* MgO6Sn5 (No. 99): DFT-LDA harmonic mean of the directional hole effective masses 1.249 m₀
* KSe4TaTl2 (No. 121), on the lattice of RbTl2TaSe4: rVV10 harmonic mean of the directional hole effective masses 0.533 m₀
* CsH (No. 221): WC harmonic mean of the directional hole effective masses 0.407 m₀
* BiO4Ta (No. 36): r2SCAN meta-GGA harmonic mean of the directional hole effective masses 1.375 m₀
* BeCd4Te5 (No. 82): DFT (PBEsol) harmonic mean of the directional hole effective masses 0.197 m₀, Voigt–Reuss–Hill shear modulus 17.42 GPa, VRH-averaged elastic modulus E 46.23 GPa, elastic constant C11 63.21 GPa, elastic constant C12 32.37 GPa
* C8H4As2 (No. 14): DFT-LDA harmonic mean of the directional hole effective masses 1.565 m₀
* Ca6MoO12W (No. 148): r2SCAN meta-GGA (remark: doubtful) harmonic mean of the directional hole effective masses 9.083 m₀
* HgSeSn (No. 160): MVS harmonic mean of the directional hole effective masses 0.576 m₀
* GeS2 (No. 137): DFT-LDA harmonic mean of the directional hole effective masses 1.043 m₀
* HfZr2SiO8 (Pmmn): AM05 harmonic mean of the directional hole effective masses 2.261 m₀
* BiO8SbSrZr (No. 8): AM05 harmonic mean of the directional hole effective masses 2.669 m₀
* BiCaO3 (No. 148): DFT (PBEsol) harmonic mean of the directional hole effective masses 1.432 m₀, median photon energy hν for optical transitions 3.954 eV
* C6H16Al2Cl4N2 (No. 2), at 0.5 GPa: rVV10 harmonic mean of the directional hole effective masses 2.605 m₀
* C5H4P2O3Se2 (No. 2), at 2 GPa: DFT-LDA harmonic mean of the directional hole effective masses 1.673 m₀
* C12H4F4Cl2Se2 (No. 2): GAM (remark: doubtful) harmonic mean of the directional hole effective masses 1.082 m₀
* Al7P5Sb2 (No. 160): r2SCAN+D3(BJ) harmonic mean of the directional hole effective masses 0.283 m₀
* NaBaHgBi (F-43m), +0.5% biaxial strain in the (111) plane: DFT (PBEsol) (remark: doubtful) harmonic mean of the directional hole effective masses 0.181 m₀
* CH2ClI (No. 33), -0.5% biaxial strain in the (001) plane: r2SCAN+D3(BJ) harmonic mean of the directional hole effective masses 2.654 m₀
* Cu2HgS4Ti (No. 121): DFT-LDA (remark: doubtful: the gap is so narrow that the bands may be inverted) harmonic mean of the directional hole effective masses 2.115 m₀
* MgPb2Sn2Te5 (No. 166): mBEEF harmonic mean of the directional hole effective masses 0.104 m₀
* Al2InSb3 (No. 44), +1.5% shear strain between [010] and [100]: mBJ harmonic mean of the directional hole effective masses 0.201 m₀
* BaO6PbSn2 (No. 25): DFT (PBEsol) (remark: doubtful) harmonic mean of the directional hole effective masses 1.357 m₀
* HgTlN3O6 (R3): SG4 (remark: doubtful) harmonic mean of the directional hole effective masses 1.318 m₀
* Br2I6NbTa (No. 5), +1.5% uniaxial strain along [010]: SG4 (remark: doubtful) harmonic mean of the directional hole effective masses 0.884 m₀
* ZrTiO4 (Pmmm), +2.4% uniaxial strain along [010], other dimensions held: r2SCAN meta-GGA harmonic mean of the directional hole effective masses 2.404 m₀, E(ε) − E(0) 8.510 meV atom⁻¹, uniaxial normal stress (compression negative) 9.840 GPa
* C2N4O4Se3 (No. 15): optPBE-vdW (remark: doubtful) harmonic mean of the directional hole effective masses 3.058 m₀
* zincblende CdSe, +1.5% uniaxial strain along [111]: DFT (PBEsol) harmonic mean of the directional hole effective masses 0.134 m₀, E(ε) − E(0) 1.114 meV atom⁻¹, uniaxial normal stress (compression negative) 0.918 GPa; vs experiment: unstrained CdSe (P63mc): hole mass 0.6 m_e
* F3GeH (No. 173), at 8 GPa: r2SCAN+rVV10 harmonic mean of the directional hole effective masses 2.204 m₀
* InGa2Al3As6 (P3m1), +1.6% uniaxial strain along [11-20]: r2SCAN+D3(BJ) harmonic mean of the directional hole effective masses 0.261 m₀
* Ag2Br2HgI2 (No. 1): optB88-vdW harmonic mean of the directional hole effective masses 0.538 m₀
* Al3Ga5SSe7 (No. 156), at 2 GPa: rev-vdW-DF2 harmonic mean of the directional hole effective masses 0.294 m₀
* CH4N2Se (No. 129), at 1 GPa: rev-vdW-DF2 harmonic mean of the directional hole effective masses 1.579 m₀